| Compound | Symmetry | Case | Theory | Result |
|---|---|---|---|---|
| K4Bi2O5 | P-1 | - | HSE06 hybrid DFT | calculated least direct gap 3.79 eV; calculated band gap with spin-orbit coupling 3.70 eV |
| Cu<sub>2</sub>MgGeTe<sub>4</sub> | I-42m | - | HSEsol | magnetic moment 0.00 μB/atom |
| Er<sub>5</sub>In<sub>2</sub>Sb<sub>2</sub> | Cmce | - | r²SCAN+rVV10 | density 8.91 g/cm³; energy above competing phases -11 meV/atom; states at Fermi level 0.53 per eV per atom |
| Mg<sub>3</sub>WO<sub>6</sub> | R3 | - | r²SCAN+rVV10 | formation energy -2.81 eV/atom |
| Li<sub>2</sub>TaNbO<sub>6</sub> | R3 | zirconium-for-niobium substitution (Zr<sub>Nb</sub>) | r²SCAN, against HSE06's band edges | defect's donor level, below the conduction-band bottom 4.11 eV; defect's acceptor level, above the valence-band top 1.03 eV; defect's deepest level, from the nearer band edge 1.03 eV |
| KSrNb<sub>2</sub>O<sub>6</sub> | P4/mmm | - | r²SCAN+rVV10 | density 5.27 g/cm³; energy above competing phases -18 meV/atom; cohesive energy 6.39 eV/atom; states at Fermi level 0.18 per eV per atom |
| quadruple perovskite LaMn<sub>3</sub>Cr<sub>4</sub>O<sub>12</sub> | - | - | r²SCAN+U, Reuss's bound at 300 K | Reuss bulk modulus at 300 K by r2SCAN+U 210.3 GPa |
| CaP<sub>3</sub> | C2/m | - | HSE06 hybrid DFT | magnetic moment 0.00 μB/atom |
| Ca<sub>2</sub>CuO<sub>3</sub> | Immm | - | r²SCAN+rVV10 | elongation of the equilibrium shape 1.01; flatness of the equilibrium shape 1.059; share of the equilibrium shape on its main form of face 32 %; mean surface energy of the equilibrium shape 1.23 J/m²; formation energy of a 5 nm particle -2.347 eV per atom; sphericity of the equilibrium shape 0.89 |
| PbMgI4 | P2/m | - | HSE06 hybrid DFT | calculated least direct gap 3.72 eV |
| Y<sub>2</sub>Sc<sub>2</sub>O | P4/mmm | - | r²SCAN+rVV10 | density 4.36 g/cm³; energy above competing phases 74 meV/atom; cohesive energy 5.23 eV/atom; states at Fermi level 1.02 per eV per atom |
| (010)-oriented TlBi surface | P2<sub>1</sub>/m | - | RPBE | surface energy 0.09 J/m2 |